DFT results

Compound, Space group, Case, Functional, Lowest zone-center optical phonon frequency (negative if imaginary) [cm^-1], Average high-frequency dielectric constant, Zero-frequency electronic refractive index (directional average)
AuCuRb2Se2, "C2/m, monoclinic", +1% [001] uniaxial strain, r2SCAN meta-GGA, 25.07, 4.388, 2.095